When TaS2(0001) grown on ZrB2(0001), fit 4 is calculated with r2SCAN+rVV10, the work of separation W_sep is 3.32 J/m², the shortest interatomic distance across the interface is 2.47 Å and the Φ(film) − Φ(substrate) is 1.39 eV.

When Pm-3m NdCd(111) on R-3c GaF3(01-12) is calculated with r2SCAN+rVV10, the shortest interatomic distance across the interface is 2.28 Å and the interface dipole Δ is -3.07 eV.

We ran r2SCAN+rVV10 on Pd(111) grown on K2Te(111) and found that its shortest interatomic distance across the interface is 2.56 Å and its interface dipole Δ is 3.70 eV.

When the (150) surface of intermetallic TmNi2RuBe2 (space group Cmmm, orthorhombic) (no spin) is calculated with DFT (r2SCAN), the electron work function is 3.79 eV.

When the interface between Ir(001) and HfO2(110) (polar orthorhombic hafnia type) is calculated with r2SCAN+rVV10, the metal–substrate distance is 2.07 Å.

We ran r2SCAN+rVV10 on TiSi(210) grown on SrS(100) and found that its shortest interatomic distance across the interface is 2.63 Å and its interface dipole Δ is 1.71 eV.

We ran r2SCAN+rVV10 with HSE06 band edges on In(101) on top of Cu3NbSe4(110) (remark: this method failed a lab check: a barrier's change between two metals on one substrate) and found that its Φ_Bn is 0.683 eV and its Φ_Bp is 1.47 eV.

When the junction between In0.375Ga0.625As0.8125P0.1875 and Al0.3125Ga0.6875As0.75P0.25, strained to GaAs (001) is calculated with HSE06 with spin–orbit coupling, the conduction band offset ΔE_c (positive if lower in the first layer) is 0.548 eV, the valence band offset ΔE_v (positive if lower in the second layer) is 0.294 eV, the computed energy gap of the first layer is 1.04 eV and the computed energy gap of the second layer is 1.88 eV.

When Au(111) grown on CuInO2(01-12) is calculated with r2SCAN+rVV10 (remark: this method failed a lab check: work of separation), the work of separation W_sep is 1.23 J/m².

When PtTe(0001) grown on AlN(10-10) is calculated with r2SCAN+rVV10 (remark: this method failed a lab check: work of separation), the work of separation W_sep is 0.646 J/m².

We ran r2SCAN+rVV10 with HSE06 band edges on a film of CaF2(110) on CuBr(110) and found that its valence band offset ΔE_v (positive if lower in the substrate) is -4.61 eV and its conduction band offset ΔE_c (positive if lower in the substrate) is 2.69 eV.

We ran hybrid DFT (HSE06) on Cd9O2S7 (space group P-4m2, tetragonal) and found that its computed minimum vertical gap between the valence and conduction bands is 0.87 eV and its computed energy gap including spin-orbit interaction is 0.85 eV.